SrNiGa2 (Cmcm)
functional: r²SCAN
computed band gap: 0.00 eV

ZnTe containing 10% CdTe, grown at 700 °C at an anion share of 0 and doped with copper (10^16.7 cm⁻³) and oxygen (10^17.4 cm⁻³)
functional: VASP (PBEsol)
log10 of the holes per cm³: 16.98
acceptor level: 0.0621 eV
log10 of the compensating charge per cm³: 12.74
log10 of the solubility per cm³: 17.80
supersaturation: 0.667 eV